We ran r2SCAN+D3(BJ)-ATM on NaCuSe in #63 (at 4 GPa) and found that its frequency of the lowest Γ-point optical mode (negative values denote imaginary frequencies) is 54.17 cm⁻¹, its mean high-frequency relative permittivity is 6.462 and its static refractive index n(0) averaged over directions is 2.542. When chalcopyrite CdSnAs2 in #122 (biaxially strained by +0.8% in the (110) plane) is calculated with r2SCAN meta-GGA, the frequency of the lowest Γ-point optical mode (negative values denote imaginary frequencies) is 45.52 cm⁻¹. We ran HSE06+D3 on 2H-WSe2 and found that its frequency of the lowest Γ-point optical mode (negative values denote imaginary frequencies) is 20.77 cm⁻¹. When ZnInCd3 in #8 (with the lattice vectors of ZnInGa3) is calculated with DFT (PBEsol), the frequency of the lowest Γ-point optical mode (negative values denote imaginary frequencies) is 45.02 cm⁻¹. When AgCr4NiS8 in #216 is calculated with PET-OMat-S (machine-learned potential), the frequency of the lowest Γ-point optical mode (negative values denote imaginary frequencies) is 94.07 cm⁻¹. We ran rVV10 on ZrSn2S5Se in #156 ((0001)-plane biaxial strain: +1.6%, cell clamped out of plane) and found that its frequency of the lowest Γ-point optical mode (negative values denote imaginary frequencies) is 20.05 cm⁻¹. We ran PET-OMAD-S (machine-learned potential) on Cu3Sn in #194 (biaxially strained by -2% in the (0001) plane) and found that its frequency of the lowest Γ-point optical mode (negative values denote imaginary frequencies) is 94.66 cm⁻¹. When L12 AlPt3 is calculated with HISS, the frequency of the lowest Γ-point optical mode (negative values denote imaginary frequencies) is 113.7 cm⁻¹. When beta-PbO2 in #136 ((110)-plane biaxial strain: +1.5%, cell clamped out of plane) is calculated with DFT (PBEsol), the frequency of the lowest Γ-point optical mode (negative values denote imaginary frequencies) is 50.74 cm⁻¹. When chalcopyrite CdSnP2 in #122 (sheared by +2.25% between the [001] and [100] axes) is calculated with HSE06 hybrid DFT, the frequency of the lowest Γ-point optical mode (negative values denote imaginary frequencies) is 62.37 cm⁻¹. We ran DFT (PBEsol) on CaPdF6 in #225 (with the lattice vectors of SrPdF6) and found that its frequency of the lowest Γ-point optical mode (negative values denote imaginary frequencies) is 62.32 cm⁻¹, its mean high-frequency relative permittivity is 2.261, its static refractive index n(0) averaged over directions is 1.504 and its birefringence n∥ − n⊥ relative to the optic axis is 0.000. We ran DFT (PBEsol) on Fe2GaC in #12 (remark: not the ground state; doubtful: it relaxed to a cell whose proportions differ from the given one's by over 8%) and found that its frequency of the lowest Γ-point optical mode (negative values denote imaginary frequencies) is 107.5 cm⁻¹. When YCuP2 in #119 is calculated with r2SCAN meta-GGA, the frequency of the lowest Γ-point optical mode (negative values denote imaginary frequencies) is 49.93 cm⁻¹. We ran DFT (PBEsol) on Zn2GaAl2 in P-3m1 and found that its frequency of the lowest Γ-point optical mode (negative values denote imaginary frequencies) is 82.87 cm⁻¹. When Nb2Ru3Co in R-3m (on the lattice of Nb2Fe3Co) is calculated with HSE06 hybrid DFT (remark: doubtful: a control may not isolate what it is meant to, or may not be quite as described), the frequency of the lowest Γ-point optical mode (negative values denote imaginary frequencies) is -163.0 cm⁻¹. When ZnIn2GeO6 in #164 is calculated with DFT-LDA, the frequency of the lowest Γ-point optical mode (negative values denote imaginary frequencies) is 13.00 cm⁻¹. We ran DFT (PBEsol) on GaAl2As3 in C2221 and found that its frequency of the lowest Γ-point optical mode (negative values denote imaginary frequencies) is 72.85 cm⁻¹, its mean high-frequency relative permittivity is 10.70, its orientation-averaged phonon thermal conductivity at 300 K is 32.74 W m⁻¹ K⁻¹, its isotropic average of the lattice thermal conductivity tensor at 300 K in the absence of isotopic disorder is 33.03 W m⁻¹ K⁻¹ and its static refractive index n(0) averaged over directions is 3.271. We ran PET-OMat-S (machine-learned potential) on PdTe2 in #164 (under uniaxial strain of -2.25% in the [0001] direction) and found that its frequency of the lowest Γ-point optical mode (negative values denote imaginary frequencies) is 69.90 cm⁻¹. We ran HSE06 hybrid DFT on Nb2C in #164 and found that its frequency of the lowest Γ-point optical mode (negative values denote imaginary frequencies) is 162.0 cm⁻¹. We ran HSE06 hybrid DFT on SnGeSi6 in #25 (at 3 GPa) and found that its frequency of the lowest Γ-point optical mode (negative values denote imaginary frequencies) is 75.18 cm⁻¹. When Ca2LaInN in P4/mmm is calculated with PET-MAD-S 1.6 (machine-learned potential), the frequency of the lowest Γ-point optical mode (negative values denote imaginary frequencies) is 79.31 cm⁻¹. When CaSnSe2 in R-3m is calculated with DFT-LDA, the frequency of the lowest Γ-point optical mode (negative values denote imaginary frequencies) is 78.02 cm⁻¹. We ran HSE06 hybrid DFT on Ba2Ag2SeTeCl2 in #99 and found that its frequency of the lowest Γ-point optical mode (negative values denote imaginary frequencies) is 29.28 cm⁻¹. We ran r2SCAN meta-GGA on Sr4Sn2TeSe5 in #12 (with the lattice vectors of Ca4Sn2TeSe5) and found that its frequency of the lowest Γ-point optical mode (negative values denote imaginary frequencies) is 55.70 cm⁻¹. When KCuCl2 in #122 (biaxially strained by -1.5% in the (001) plane) is calculated with r2SCAN meta-GGA, the frequency of the lowest Γ-point optical mode (negative values denote imaginary frequencies) is 42.72 cm⁻¹, the mean high-frequency relative permittivity is 3.124 and the static refractive index n(0) averaged over directions is 1.768. When SrRuO3 in I4/mcm is calculated with DFT (PBEsol), the frequency of the lowest Γ-point optical mode (negative values denote imaginary frequencies) is -69.60 cm⁻¹. We ran PET-MAD-S 1.6 (machine-learned potential) on Mo2C in #164 and found that its frequency of the lowest Γ-point optical mode (negative values denote imaginary frequencies) is 164.9 cm⁻¹. We ran DFT-LDA on KTlS in #11 and found that its frequency of the lowest Γ-point optical mode (negative values denote imaginary frequencies) is 48.26 cm⁻¹. We ran r2SCAN meta-GGA on Hf2Ti2Ru in #166 and found that its frequency of the lowest Γ-point optical mode (negative values denote imaginary frequencies) is 120.4 cm⁻¹. We ran DFT (PBEsol) on Y4GaN5 in #71 and found that its frequency of the lowest Γ-point optical mode (negative values denote imaginary frequencies) is -226.4 cm⁻¹. We ran DFT (PBEsol) on MgCdZn2O4 in #156 and found that its frequency of the lowest Γ-point optical mode (negative values denote imaginary frequencies) is 46.73 cm⁻¹, its orientation-averaged phonon thermal conductivity at 300 K is 12.80 W m⁻¹ K⁻¹, its 300 K lattice thermal conductivity (LTC) transverse to the c axis is 16.49 W m⁻¹ K⁻¹, its κph ∥ c at 300 K is 5.398 W m⁻¹ K⁻¹ and its isotropic average of the lattice thermal conductivity tensor at 300 K in the absence of isotopic disorder is 13.54 W m⁻¹ K⁻¹. We ran SevenNet-l3i5 (machine-learned potential) on Al4N2PSb in Cm and found that its frequency of the lowest Γ-point optical mode (negative values denote imaginary frequencies) is 85.70 cm⁻¹.